Within hybrid DFT (HSE06), MoCu$_2$ [Fd$\bar{3}$m, no. 227] (at the lattice parameters of MoNi$_2$) is found to have a density of electronic states g(E) within roughly 0.2 eV on either side of the Fermi level of 0.603 states/eV per atom. Within hybrid DFT (HSE06), BaHfBi$_2$O$_8$ [C2/m, no. 12] is found to have a calculated band gap E$_g$ of 1.99 eV.